Simulation summary

compound, case, theory, remark, relative enthalpy ΔH at 298 K (isolated reactants taken as zero) [kJ mol⁻¹]
the reactant complex of the gas-phase oxidative addition PtCl2(CO)2 + CH3CH2I → Pt(C2H5)Cl2I(CO)2, singlet, r2SCAN-D4//ωB97X-D3(BJ), not checked against measurements, -23.4
the product complex of the gas-phase ligand exchange PtCl2(CO)2 + BH3 → PtHCl(CO)2 + BH2Cl, singlet, ωB97M-V//ωB97X-D3(BJ), not checked against measurements, -113.6
reactant complex of the gas-phase addition Nb((CH3)3CN)(N(CH3)2)3 + HCl → Nb((CH3)3CNH)(N(CH3)2)3Cl, singlet, r2SCAN-D4//ωB97X-D3(BJ), not checked against measurements, -42.7
reactant complex of the gas-phase oxidative addition Ir(C2H4)(acac) + NH3 → IrH(C2H4)(acac)(NH2), singlet; acac: acetylacetonate, PBE0-D3(BJ)//ωB97X-D3(BJ), not checked against measurements, -181.8
complex formed between CH3C(O)OH and Si(OCH3)(OSiH3)3 in the gas phase before they react to yield Si(OH)(OSiH3)3 and CH3OC(CH3)O, singlet; second reactant: a molecular model of a methoxy group; surface modeled: silica, PBE0-D3(BJ)//ωB97X-D3(BJ), not checked against measurements, -44.0
intermediate of the gas-phase ligand exchange Mo(CH2CHCH2)Cp(CO)2 + BH3 → MoHCp(CO)2 + BH2CH2CHCH2, "singlet, with both the old and the new bonds", PBE0-D3(BJ)//ωB97X-D3(BJ), not checked against measurements, -66.5
prereaction complex for the ligand exchange ScBr3(g) + Si2H6(g) → ScHBr2(g) + SiH3SiH2Br(g), singlet, PBE0-D3(BJ)//ωB97X-D3(BJ), not checked against measurements, -52.4
reactant complex of the gas-phase oxidative addition NbCp(CO)3 + NH3 → NbH(NH2)Cp(CO)3, singlet, PBE0-D3(BJ)//ωB97X-D3(BJ), not checked against measurements, -119.8